r²SCAN run on Sr4Rh2HfO9 [P321, trigonal] finished: mean Bader basin volume (Sr) = 16.3 Å³, mean Bader basin volume (Rh) = 11.6 Å³, mean Bader basin volume (Hf) = 11.0 Å³, mean Bader basin volume (O) = 13.5 Å³
r²SCAN run on Zr3TiMn8 [P3m1, trigonal] finished: mean Bader basin volume (Zr) = 15.9 Å³, mean Bader basin volume (Ti) = 12.7 Å³, mean Bader basin volume (Mn) = 16.5 Å³
r2SCAN+rVV10 run on C12H13N5O2S [P-1, triclinic] finished: mean Bader basin volume (C) = 8.9 Å³, mean Bader basin volume (H) = 5.8 Å³, mean Bader basin volume (O) = 15.5 Å³, mean Bader basin volume (N) = 14.0 Å³, mean Bader basin volume (S) = 31.8 Å³
r²SCAN run on CaGa6 [P4/mmm] finished: mean Bader basin volume (Ca) = 14.5 Å³, mean Bader basin volume (Ga) = 20.8 Å³
r²SCAN run on RhPd4Ag [Fddd] finished: mean Bader basin volume (Rh) = 15.2 Å³, mean Bader basin volume (Pd) = 15.3 Å³, mean Bader basin volume (Ag) = 14.6 Å³
r²SCAN run on Ru3Rh3Pt [P63/m] finished: mean Bader basin volume (Ru) = 13.3 Å³, mean Bader basin volume (Rh) = 13.9 Å³, mean Bader basin volume (Pt) = 15.6 Å³
r2SCAN+U run on Ag2Fe(BO3)2 [P-1] finished: mean Bader basin volume (Ag) = 15.8 Å³, mean Bader basin volume (Fe) = 7.5 Å³, mean Bader basin volume (B) = 1.6 Å³, mean Bader basin volume (O) = 12.7 Å³
r²SCAN run on Ag3VS4 [Pmn21] finished: mean Bader basin volume (Ag) = 21.3 Å³, mean Bader basin volume (V) = 10.0 Å³, mean Bader basin volume (S) = 25.7 Å³
r2SCAN+rVV10 run on CsRbHI3 [Cmcm, orthorhombic] finished: mean Bader basin volume (Cs) = 41.5 Å³, mean Bader basin volume (Rb) = 31.0 Å³, mean Bader basin volume (H) = 5.5 Å³, mean Bader basin volume (I) = 60.6 Å³
r²SCAN run on SrIr2Si2 [Fddd, orthorhombic] finished: mean Bader basin volume (Sr) = 18.0 Å³, mean Bader basin volume (Ir) = 26.5 Å³, mean Bader basin volume (Si) = 12.7 Å³
r²SCAN run on Bi3O2(PO4)2 [P-1, triclinic] finished: mean Bader basin volume (Bi) = 17.2 Å³, mean Bader basin volume (P) = 2.8 Å³, mean Bader basin volume (O) = 13.9 Å³
r2SCAN+rVV10 run on La4SiBiTe2 [P2/m] finished: mean Bader basin volume (La) = 24.6 Å³, mean Bader basin volume (Si) = 38.9 Å³, mean Bader basin volume (Bi) = 44.5 Å³, mean Bader basin volume (Te) = 44.0 Å³
r2SCAN+rVV10 run on C19H17BrO2 [P-1, triclinic] finished: mean Bader basin volume (C) = 10.1 Å³, mean Bader basin volume (H) = 6.6 Å³, mean Bader basin volume (O) = 16.2 Å³, mean Bader basin volume (Br) = 34.4 Å³
r2SCAN+rVV10 run on Li3AtBr2 [Cc, monoclinic] finished: mean Bader basin volume (Li) = 4.0 Å³, mean Bader basin volume (At) = 61.0 Å³, mean Bader basin volume (Br) = 46.8 Å³
r²SCAN run on Ba2La3Sn4 [P2_1/c, monoclinic] finished: mean Bader basin volume (Ba) = 31.4 Å³, mean Bader basin volume (La) = 27.6 Å³, mean Bader basin volume (Sn) = 45.7 Å³
r²SCAN run on Mg4Ir7Ge6 [Im-3m] finished: mean Bader basin volume (Mg) = 5.5 Å³, mean Bader basin volume (Ir) = 21.0 Å³, mean Bader basin volume (Ge) = 16.0 Å³
r²SCAN run on Mg3W2Al18 [Fd-3m, cubic] finished: mean Bader basin volume (Mg) = 7.3 Å³, mean Bader basin volume (W) = 41.1 Å³, mean Bader basin volume (Al) = 15.7 Å³
r²SCAN run on BaMgO2 [Cmcm, orthorhombic] finished: mean Bader basin volume (Ba) = 23.1 Å³, mean Bader basin volume (Mg) = 5.1 Å³, mean Bader basin volume (O) = 17.3 Å³
r²SCAN run on VIrPd2 [Amm2] finished: mean Bader basin volume (V) = 9.3 Å³, mean Bader basin volume (Ir) = 17.3 Å³, mean Bader basin volume (Pd) = 15.0 Å³
r²SCAN run on ZrPt2Cu [P4/mmm, tetragonal] finished: mean Bader basin volume (Zr) = 11.9 Å³, mean Bader basin volume (Pt) = 20.3 Å³, mean Bader basin volume (Cu) = 11.7 Å³
r2SCAN+rVV10 run on C15H17F2NO [P-1] finished: mean Bader basin volume (C) = 9.0 Å³, mean Bader basin volume (H) = 6.3 Å³, mean Bader basin volume (O) = 14.2 Å³, mean Bader basin volume (N) = 11.4 Å³, mean Bader basin volume (F) = 15.8 Å³
r²SCAN run on ScCo4Ge6 [I-42m, tetragonal] finished: mean Bader basin volume (Sc) = 11.2 Å³, mean Bader basin volume (Co) = 12.4 Å³, mean Bader basin volume (Ge) = 16.6 Å³
r²SCAN run on Pt5SnP [P4/mmm, tetragonal] finished: mean Bader basin volume (Pt) = 17.3 Å³, mean Bader basin volume (Sn) = 13.9 Å³, mean Bader basin volume (P) = 10.8 Å³
r²SCAN run on Fe2Pd5Cu [I4/mmm, tetragonal] finished: mean Bader basin volume (Fe) = 10.8 Å³, mean Bader basin volume (Pd) = 15.7 Å³, mean Bader basin volume (Cu) = 11.8 Å³
r²SCAN run on Ag14Mn2Se9 [P-3, trigonal] finished: mean Bader basin volume (Ag) = 21.1 Å³, mean Bader basin volume (Mn) = 14.3 Å³, mean Bader basin volume (Se) = 26.7 Å³
r2SCAN+rVV10 run on C15H11Br2CuN2O [P-1, triclinic] finished: mean Bader basin volume (N) = 11.7 Å³, mean Bader basin volume (H) = 6.5 Å³, mean Bader basin volume (Cu) = 14.6 Å³, mean Bader basin volume (C) = 10.0 Å³, mean Bader basin volume (O) = 16.4 Å³, mean Bader basin volume (Br) = 37.2 Å³
r²SCAN run on Ti6RhPt5 [C2/m, monoclinic] finished: mean Bader basin volume (Ti) = 9.8 Å³, mean Bader basin volume (Rh) = 18.9 Å³, mean Bader basin volume (Pt) = 21.1 Å³
r2SCAN+rVV10 run on LaSnSb2 [C2221] finished: mean Bader basin volume (La) = 23.3 Å³, mean Bader basin volume (Sn) = 28.1 Å³, mean Bader basin volume (Sb) = 33.8 Å³
r²SCAN run on Ru2Rh9Pt [P4/mmm] finished: mean Bader basin volume (Ru) = 13.4 Å³, mean Bader basin volume (Rh) = 13.7 Å³, mean Bader basin volume (Pt) = 15.9 Å³
r²SCAN run on Y2IrGe [P2_1/m, monoclinic] finished: mean Bader basin volume (Y) = 16.0 Å³, mean Bader basin volume (Ir) = 30.7 Å³, mean Bader basin volume (Ge) = 27.1 Å³
r2SCAN+rVV10 run on C14H11N3O2S [P-1, triclinic] finished: mean Bader basin volume (C) = 9.9 Å³, mean Bader basin volume (H) = 6.4 Å³, mean Bader basin volume (O) = 13.5 Å³, mean Bader basin volume (N) = 13.2 Å³, mean Bader basin volume (S) = 28.7 Å³
r2SCAN+rVV10 run on CsEuMgTe3 [Cmcm, orthorhombic] finished: mean Bader basin volume (Cs) = 40.3 Å³, mean Bader basin volume (Eu) = 20.4 Å³, mean Bader basin volume (Mg) = 7.3 Å³, mean Bader basin volume (Te) = 54.4 Å³